Calculated properties

According to RPBE on rescaled r2SCAN geometries, (111) cleavage with Ga replacing Cu atoms at the fracture plane in copper (space group No. 225) (gallium sheet concentration 4.52/nm², equivalent to 1 in every 4 primitive planar cells, neutral supercell, split at an interlayer distance of 2.06 Å) (remark: the same calculation in r2SCAN missed its lab check) has a relaxed ΔW_sep per Ga atom (bulk-to-surface E_seg, negative if embrittling) of -0.42 eV and a change in relaxed work of separation ΔW_sep/W_sep,0 relative to the pure crystal of -13.0 %.